the reaction H2O* → OH* + H* on Ru(0001) precovered with 3.1 Me-amd per nm², 1.59 nm² cell, Me-amd: N,N'-dimethylacetamidinate; RPBE//rev-vdW-DF2 (remark: any barrier to entering the layer is left out); transition-state energy referenced to the vapor-phase reactant: 0.62 eV